Compound & Space group & Theory & Remark & Theoretical band gap [eV] \\
\hline
Hg2MoO3(SeO3) & Pbcm & DFT (r2SCAN) & - & 2.36 \\
TmPdSn & No. 189 & DFT (r2SCAN) & 4f levels left out & 0.00 \\
SrAu$_6$Al & No. 166 & DFT (r2SCAN) & - & 0.00 \\
V$_2$Sn & No. 139 & DFT (r2SCAN) & - & 0.53 \\
Mg$_3$IrO$_6$ & No. 148 & hybrid DFT (HSE06) & - & 1.94 \\
CsBaFe$_3$F$_{12}$ & No. 15 & hybrid DFT (HSE06) & - & 4.73 \\
CsAuSe3 & C2/c & hybrid DFT (HSE06) & - & 1.74 \\
Li$_4$MgRh$_2$Ge & No. 115 & DFT (r2SCAN) & - & 0.00 \\
Na$_2$Ca$_4$ZrNbSi$_4$O$_{17}$F & No. 4 & hybrid DFT (HSE06) & - & 5.72 \\
LiThPdIn & No. 216 & hybrid DFT (HSE06) & - & 0.47 \\
K$_2$Hf(IO$_3$)$_6$ & No. 148 & DFT (r2SCAN) & - & 3.85 \\
Ca2MgTcO6 & P21/c & hybrid DFT (HSE06) & - & 1.26 \\
ZrGeF6 & Cmme & hybrid DFT (HSE06) & - & 5.93 \\
barium chromate(V) & No. 5 & hybrid DFT (HSE06) & - & 2.32 \\
BaAu$_4$In$_2$Bi & No. 166 & DFT (r2SCAN) & - & 0.00 \\
C8H12N8O5 & P-1 & hybrid DFT (HSE06) & - & 4.25 \\
K₄CeBi₃S₈ & R3̄m & hybrid DFT (HSE06) & - & 2.41 \\
Rb$_3$Ce$_2$ScS$_6$ & No. 12 & r²SCAN+rVV10 & - & 0.58 \\
Sr$_2$AgOsO$_6$ & No. 2 & hybrid DFT (HSE06) & - & 0.16 \\
Ag3PO4 & Pmn21 & hybrid DFT (HSE06) & - & 1.82 \\
IrPSe & No. 29 & hybrid DFT (HSE06) & - & 2.12 \\
ordered Ba$_{0.5}$Ca$_{0.5}$Zn$_5$ & No. 47 & DFT (r2SCAN) & - & 0.00 \\
Mn$_4$Co$_{11}$Ga$_5$ & No. 166 & DFT (r2SCAN) & - & 0.00 \\
Ce₂PuN₂Te₂ & C2/m & DFT (r2SCAN) & - & 0.00 \\